S3SeTe4Ti4 (P3m1, no. 156) / rev-vdW-DF2 / density 5.119 g/cm³ / mean distance to the nearest neighbour 2.556 Å / lattice constant a 3.578 Å / lattice constant c 25.66 Å / mean distance from the Ti site to its 6 nearest neighbours 2.616 Å
BN3ScY (Pm, no. 6) / DFT-r2SCAN / density 4.008 g/cm³ / mean distance to the nearest neighbour 1.816 Å / lattice constant a 5.793 Å / lattice constant b 2.996 Å / lattice constant c 9.148 Å / β of the conventional cell 103.0 °